First-principles data

- non-crystalline In0.79Zn0.21O1.395: r²SCAN+rVV10 (remark: a learned potential made the glass) harmonic specific heat at 100 K 0.174 J g⁻¹ K⁻¹, harmonic specific heat at 150 K 0.251 J g⁻¹ K⁻¹, harmonic specific heat at 200 K 0.309 J g⁻¹ K⁻¹, harmonic specific heat at 250 K 0.350 J g⁻¹ K⁻¹, harmonic specific heat at 300 K 0.378 J g⁻¹ K⁻¹, harmonic specific heat at 400 K 0.413 J g⁻¹ K⁻¹
- amorphous Co75Y25: r²SCAN (remark: a learned potential made the glass) harmonic specific heat at 500 K 0.367 J g⁻¹ K⁻¹, harmonic specific heat at 600 K 0.370 J g⁻¹ K⁻¹
- non-crystalline Al0.65Si0.35OxNy (N/(N+O) = 0.37): r²SCAN+rVV10 (remark: a learned potential made the glass) harmonic specific heat at 100 K 0.209 J g⁻¹ K⁻¹, harmonic specific heat at 150 K 0.374 J g⁻¹ K⁻¹, harmonic specific heat at 200 K 0.522 J g⁻¹ K⁻¹, harmonic specific heat at 250 K 0.648 J g⁻¹ K⁻¹, harmonic specific heat at 300 K 0.751 J g⁻¹ K⁻¹, harmonic specific heat at 400 K 0.899 J g⁻¹ K⁻¹
- a-B20Co73Zr7: r²SCAN (remark: a learned potential made the glass) harmonic specific heat at 500 K 0.457 J g⁻¹ K⁻¹, harmonic specific heat at 600 K 0.465 J g⁻¹ K⁻¹
- amorphous Si57Sr35Al8 oxynitride with 36% N: r²SCAN+rVV10 (remark: a learned potential made the glass) harmonic specific heat at 100 K 0.225 J g⁻¹ K⁻¹, harmonic specific heat at 150 K 0.334 J g⁻¹ K⁻¹, harmonic specific heat at 200 K 0.423 J g⁻¹ K⁻¹, harmonic specific heat at 250 K 0.497 J g⁻¹ K⁻¹, harmonic specific heat at 300 K 0.556 J g⁻¹ K⁻¹, harmonic specific heat at 400 K 0.643 J g⁻¹ K⁻¹
- non-crystalline Si0.62Ge0.24B0.14O1.93: r²SCAN+rVV10 (remark: a learned potential made the glass) harmonic specific heat at 100 K 0.251 J g⁻¹ K⁻¹, harmonic specific heat at 150 K 0.381 J g⁻¹ K⁻¹, harmonic specific heat at 200 K 0.489 J g⁻¹ K⁻¹, harmonic specific heat at 250 K 0.580 J g⁻¹ K⁻¹, harmonic specific heat at 300 K 0.657 J g⁻¹ K⁻¹, harmonic specific heat at 400 K 0.774 J g⁻¹ K⁻¹
- non-crystalline Ge9Se91: r²SCAN+rVV10 (remark: a learned potential made the glass) harmonic specific heat at 100 K 0.226 J g⁻¹ K⁻¹, harmonic specific heat at 150 K 0.266 J g⁻¹ K⁻¹, harmonic specific heat at 200 K 0.286 J g⁻¹ K⁻¹, harmonic specific heat at 250 K 0.296 J g⁻¹ K⁻¹, harmonic specific heat at 300 K 0.303 J g⁻¹ K⁻¹, harmonic specific heat at 400 K 0.309 J g⁻¹ K⁻¹
- amorphous Si64N26C10 at 2.445 g/cm³: r²SCAN+rVV10 (remark: a learned potential made the glass) harmonic specific heat at 100 K 0.228 J g⁻¹ K⁻¹, harmonic specific heat at 150 K 0.396 J g⁻¹ K⁻¹, harmonic specific heat at 200 K 0.536 J g⁻¹ K⁻¹, harmonic specific heat at 250 K 0.646 J g⁻¹ K⁻¹, harmonic specific heat at 300 K 0.732 J g⁻¹ K⁻¹, harmonic specific heat at 400 K 0.850 J g⁻¹ K⁻¹
- amorphous Ge5Te52S43: r²SCAN+rVV10 (remark: a learned potential made the glass) harmonic specific heat at 500 K 0.290 J g⁻¹ K⁻¹, harmonic specific heat at 600 K 0.293 J g⁻¹ K⁻¹
- amorphous Ge36As27P7Te30: r²SCAN+rVV10 (remark: a learned potential made the glass) harmonic specific heat at 100 K 0.201 J g⁻¹ K⁻¹, harmonic specific heat at 150 K 0.239 J g⁻¹ K⁻¹, harmonic specific heat at 200 K 0.257 J g⁻¹ K⁻¹, harmonic specific heat at 250 K 0.267 J g⁻¹ K⁻¹, harmonic specific heat at 300 K 0.273 J g⁻¹ K⁻¹, harmonic specific heat at 400 K 0.279 J g⁻¹ K⁻¹
- amorphous Al45B39Si16 oxynitride with 46% N: r²SCAN+rVV10 (remark: a learned potential made the glass) harmonic specific heat at 100 K 0.226 J g⁻¹ K⁻¹, harmonic specific heat at 150 K 0.395 J g⁻¹ K⁻¹, harmonic specific heat at 200 K 0.549 J g⁻¹ K⁻¹, harmonic specific heat at 250 K 0.682 J g⁻¹ K⁻¹, harmonic specific heat at 300 K 0.795 J g⁻¹ K⁻¹, harmonic specific heat at 400 K 0.965 J g⁻¹ K⁻¹
- non-crystalline In0.1667Ga0.1667Zn0.0833O0.5833: r²SCAN+rVV10 (remark: a learned potential made the glass) harmonic specific heat at 100 K 0.191 J g⁻¹ K⁻¹, harmonic specific heat at 150 K 0.276 J g⁻¹ K⁻¹, harmonic specific heat at 200 K 0.342 J g⁻¹ K⁻¹, harmonic specific heat at 250 K 0.390 J g⁻¹ K⁻¹, harmonic specific heat at 300 K 0.425 J g⁻¹ K⁻¹, harmonic specific heat at 400 K 0.469 J g⁻¹ K⁻¹
- non-crystalline As29Se33Si38: r²SCAN+rVV10 (remark: a learned potential made the glass) harmonic specific heat at 100 K 0.227 J g⁻¹ K⁻¹, harmonic specific heat at 150 K 0.293 J g⁻¹ K⁻¹, harmonic specific heat at 200 K 0.335 J g⁻¹ K⁻¹, harmonic specific heat at 250 K 0.361 J g⁻¹ K⁻¹, harmonic specific heat at 300 K 0.378 J g⁻¹ K⁻¹, harmonic specific heat at 400 K 0.398 J g⁻¹ K⁻¹
- a-B28Co58Ta5W9: r²SCAN (remark: a learned potential made the glass) harmonic specific heat at 100 K 0.166 J g⁻¹ K⁻¹, harmonic specific heat at 150 K 0.236 J g⁻¹ K⁻¹, harmonic specific heat at 200 K 0.281 J g⁻¹ K⁻¹, harmonic specific heat at 250 K 0.311 J g⁻¹ K⁻¹, harmonic specific heat at 300 K 0.331 J g⁻¹ K⁻¹, harmonic specific heat at 400 K 0.356 J g⁻¹ K⁻¹
- amorphous Ni80P20: r²SCAN (remark: a learned potential made the glass) harmonic specific heat at 100 K 0.239 J g⁻¹ K⁻¹, harmonic specific heat at 150 K 0.328 J g⁻¹ K⁻¹, harmonic specific heat at 200 K 0.377 J g⁻¹ K⁻¹, harmonic specific heat at 250 K 0.405 J g⁻¹ K⁻¹, harmonic specific heat at 300 K 0.423 J g⁻¹ K⁻¹, harmonic specific heat at 400 K 0.442 J g⁻¹ K⁻¹
- non-crystalline Bi0.5Ti0.5O1.75: r²SCAN+rVV10 (remark: a learned potential made the glass) harmonic specific heat at 100 K 0.159 J g⁻¹ K⁻¹, harmonic specific heat at 150 K 0.227 J g⁻¹ K⁻¹, harmonic specific heat at 200 K 0.279 J g⁻¹ K⁻¹, harmonic specific heat at 250 K 0.316 J g⁻¹ K⁻¹, harmonic specific heat at 300 K 0.343 J g⁻¹ K⁻¹, harmonic specific heat at 400 K 0.377 J g⁻¹ K⁻¹
- amorphous Si33Ge32Te35: r²SCAN+rVV10 (remark: a learned potential made the glass) harmonic specific heat at 500 K 0.312 J g⁻¹ K⁻¹, harmonic specific heat at 600 K 0.315 J g⁻¹ K⁻¹
- non-crystalline Nb0.62La0.38O2.12: r²SCAN+rVV10 (remark: a learned potential made the glass) harmonic specific heat at 500 K 0.483 J g⁻¹ K⁻¹, harmonic specific heat at 600 K 0.498 J g⁻¹ K⁻¹
- non-crystalline Si0.79Mg0.21OxNy (N/(N+O) = 0.16): r²SCAN+rVV10 (remark: a learned potential made the glass) harmonic specific heat at 100 K 0.249 J g⁻¹ K⁻¹, harmonic specific heat at 150 K 0.409 J g⁻¹ K⁻¹, harmonic specific heat at 200 K 0.545 J g⁻¹ K⁻¹, harmonic specific heat at 250 K 0.658 J g⁻¹ K⁻¹, harmonic specific heat at 300 K 0.753 J g⁻¹ K⁻¹, harmonic specific heat at 400 K 0.894 J g⁻¹ K⁻¹
- non-crystalline In0.52Sn0.28Zn0.2O1.54: r²SCAN+rVV10 (remark: a learned potential made the glass) harmonic specific heat at 100 K 0.172 J g⁻¹ K⁻¹, harmonic specific heat at 150 K 0.248 J g⁻¹ K⁻¹, harmonic specific heat at 200 K 0.307 J g⁻¹ K⁻¹, harmonic specific heat at 250 K 0.350 J g⁻¹ K⁻¹, harmonic specific heat at 300 K 0.381 J g⁻¹ K⁻¹, harmonic specific heat at 400 K 0.419 J g⁻¹ K⁻¹
- amorphous Ge6Sb6Te88: r²SCAN+rVV10 (remark: a learned potential made the glass) harmonic specific heat at 500 K 0.200 J g⁻¹ K⁻¹, harmonic specific heat at 600 K 0.200 J g⁻¹ K⁻¹
- non-crystalline Mg0.36Al0.35Hf0.29O1.465: r²SCAN+rVV10 (remark: a learned potential made the glass) harmonic specific heat at 100 K 0.163 J g⁻¹ K⁻¹, harmonic specific heat at 150 K 0.266 J g⁻¹ K⁻¹, harmonic specific heat at 200 K 0.351 J g⁻¹ K⁻¹, harmonic specific heat at 250 K 0.418 J g⁻¹ K⁻¹, harmonic specific heat at 300 K 0.468 J g⁻¹ K⁻¹, harmonic specific heat at 400 K 0.533 J g⁻¹ K⁻¹
- non-crystalline (SiO2)0.829(B2O3)0.115(Na2O)0.043(Al2O3)0.013: r²SCAN+rVV10 (remark: a learned potential made the glass) harmonic specific heat at 100 K 0.288 J g⁻¹ K⁻¹, harmonic specific heat at 150 K 0.438 J g⁻¹ K⁻¹, harmonic specific heat at 200 K 0.566 J g⁻¹ K⁻¹, harmonic specific heat at 250 K 0.674 J g⁻¹ K⁻¹, harmonic specific heat at 300 K 0.767 J g⁻¹ K⁻¹, harmonic specific heat at 400 K 0.912 J g⁻¹ K⁻¹
- a-B19.4Si17.2O63.4: r²SCAN+rVV10 (remark: a learned potential made the glass) harmonic specific heat at 500 K 1.08 J g⁻¹ K⁻¹, harmonic specific heat at 600 K 1.16 J g⁻¹ K⁻¹